Within HSE06, the tin–nitrogen complex (Sn_Hf–N_O) in baddeleyite-type hafnium(IV) oxide (charge +2, spin 1/2, on the O site with 3 Hf at a mean 2.08 Å, about C1 symmetry, nucleus: Hf with 6 O at 2.05 to 2.23 Å and 1 N at 2.24 Å, 2.24 Å from the atom with the most spin) (remark: the isotropic part lacks core polarization) is found to have an isotropic hyperfine coupling constant of ¹⁷⁷Hf of -15.5 MHz and an axial part (A∥ − A_iso)/2 of the ¹⁷⁷Hf hyperfine tensor of -0.83 MHz.